We ran r²SCAN on trigonal Ga1 Ni3 Zn2 (P-3m1, trigonal) and found that its λ_dip (reflectance) is 400 nm and its R at the reflectance dip is 24 %.
When rhombohedral As1 Ca1 Hf1 P1 (R3m, rhombohedral) is calculated with HSE, the calculated bandgap energy is 0.00 eV.
When tetragonal Ge3 Ir4 La2 Rh1 (P-4m2, tetragonal) is calculated with r²SCAN, the N(EF) including spin-orbit coupling is 0.50 per eV per atom.
We ran r²SCAN+rVV10 on monoclinic Ac1 P4 Pa1 Sr2 (P2/m, monoclinic) and found that its energy separation between the two highest valence bands is 0.24 eV.
We ran r²SCAN on monoclinic Ga7 Sr1 (C2/m, monoclinic) and found that its average Bader volume of Sr is 20.9 Å³ and its average Bader volume of Ga is 21.1 Å³.
We ran r²SCAN on orthorhombic B3 Si3 W10 (Fmm2, orthorhombic) and found that its mean atomic volume is 13.1 Å³ per atom.
We ran r²SCAN+rVV10 on orthorhombic Cl5 K1 Tl4 (Immm, orthorhombic) and found that its average Bader volume of K is 21.2 Å³, its average Bader volume of Tl is 32.2 Å³ and its average Bader volume of Cl is 33.6 Å³.
When triclinic C₆H₆ClCuNO₃ (P-1, triclinic) is calculated with r²SCAN+rVV10 shifted to the HSE06 gap, the long-wavelength limit of the optical refractive index n∞ is 1.76, the electronic dielectric constant is 3.10, the optical constant n at 589 nm is 1.80, the Δn(λ → ∞) is 0.265, the birefringence Δn at 589 nm is 0.284 and the Abbe's number is 28.
When cubic Ba2 Mg1 O6 Ru1 (Fm-3m, cubic) is calculated with r²SCAN, the shear modulus is 77.2 GPa, the modulus of elasticity is 195 GPa, the ν is 0.26, the ρ is 6.30 g/cm³, the bulk modulus is 135 GPa and the universal anisotropy is 0.23.
When K2MnPO3F4 (P21/c) is calculated with r²SCAN+U, the elastic tensor component C44 is 12.3 GPa, the elastic tensor component C55 is 11.9 GPa, the elastic tensor component C66 is 9.1 GPa, the elastic tensor component C15 is -2.2 GPa, the elastic tensor component C25 is 6.1 GPa and the elastic tensor component C35 is -1.0 GPa.
When hexagonal Al1 B10 Mg4 (P6/mmm, hexagonal) is calculated with r²SCAN, the shear modulus is 131 GPa, the modulus of elasticity is 310 GPa, the ν is 0.18, the ρ is 2.77 g/cm³, the bulk modulus is 158 GPa and the universal anisotropy is 1.8.
We ran r²SCAN on La2Al2Sn (Cmcm) and found that its shortest Al–Al distance is 2.54 Å, its closest Al–Sn contact distance is 2.73 Å, its closest La–Sn contact distance is 3.31 Å and its closest La–Al contact distance is 3.37 Å.
We ran r²SCAN on orthorhombic Ag3 Ba2 Mg1 (Fmmm, orthorhombic) and found that its R(450 nm) is 60 %, its R(550 nm) is 67 %, its R(633 nm) is 64 % and its R(650 nm) is 65 %.
When monoclinic Al1 Ca3 Si3 (C2/m, monoclinic) is calculated with r²SCAN, the ⟨ε2^inter⟩ (800–2500 nm) is 21.
We ran r²SCAN shifted to the HSE06 gap on cubic ordered Rb₀.₇₅K₀.₂₅F (Pm-3m, cubic) and found that its long-wavelength limit of the optical refractive index n∞ is 1.42, its electronic dielectric constant is 2.03, its optical constant n at 589 nm is 1.43, its Abbe's number is 94, its photon energy hν at the 1 per micron onset of direct absorption is 7.79 eV and its calculated absorption onset energy minus bandgap is 0.13 eV.
We ran r²SCAN on hexagonal Ga3 Hf3 Rh2 (P-62m, hexagonal) and found that its calculated bandgap energy is 0.00 eV.